First-principles data

DD-r2SCAN predicts that H at an interstitial site (Hᵢ) in monoclinic hafnium dioxide (total spin moment of 0 μB in the +1 charge state and 1 μB in the 0 charge state, with a metastable structure in the 0 charge state) (remark: one charge is never the lowest (negative U); from an extrapolated curve; such values missed their lab check) has a relaxation energy (charge 0, from the geometry of charge +1) of 0.88 eV and a Huang Rhys factor (charge 0, from the geometry of charge +1) of 23.